Calculated properties

ordered Sr₀.₅Ca₀.₅O₂ (space group No. 5) | DFT-HSE06 | calculated bandgap: 5.1 eV
AlSb₂ (space group No. 36) | DFT-HSE06 | calculated bandgap: 0.9 eV